Computed values

m-zirconium dioxide, H_{i}-H_{i}, charge +1, spin 1/2, about C1 symmetry, nucleus: Zr with 7 O at 2.04 to 2.32 Å, 4.0 Å from the atom with the most spin; r2SCAN on HSE06 geometries (remark: hardly checked against measurements for such a metal; this charge is never the stable one; much of the isotropic part may be the PAW potential's error; the isotropic part is numerically unsure by about 3 MHz; the orbital term is left out, and may be large; the isotropic part lacks core polarization; in a test radical the isotropic part was over 25% off the all-electron value); isotropic ⁹¹Zr hyperfine coupling a 6.24 MHz